DFT results

Within DFT (PBEsol), monoclinic ordered Zr0.8Ti0.2S (C2/m) is found to have a formation energy of -1.5 eV/atom.
monoclinic SbGa3P2As2 (Cm) was studied in DFT-LDA, where its calculated band gap equals 0.0 eV.